DFT results

r2SCAN predicts that the zinc indium sulfide ZnIn2S4 (space group No. 111) has a closest Zn–S contact distance of 2.35 Å and a closest In–S contact distance of 2.48 Å.